{"formula": "amorphous Al2O3 with a surface OH density of 7.2 nm⁻²", "case": "surface Al atom (bonded to 4 O, and to N of the adsorbate; 1.7 Å below the adsorbate-free surface's top heavy atom) beside intact adsorbed trimethyl(pyrrolidino)silane, coverage 0.90 per nm²", "xc": "r2SCAN on r2SCAN+rVV10 geometries", "remark": "one small patch, and a learned potential made the glass; the surface is metastable, as it has a lower form; a bond of the surface opens", "Bader charge of Al (ground state) [e]": 2.51, "Bader charge of Al (with the core hole, counting its charge) [e]": 2.88}
{"formula": "2H-aluminum nitride", "case": "native Al interstitial, charge -1, atom: Al with 1 N at 1.80 Å and 5 Al at 2.18 to 2.59 Å, part of the defect", "xc": "r²SCAN", "Bader charge of Al (ground state) [e]": -0.24, "change in the Bader charge of Al (from the perfect crystal) [e]": -2.64}